Simulation summary

- YLuNi₈Cd₂ (P4̄m2): DFT (r2SCAN) atomic volume 13.9 A^3/atom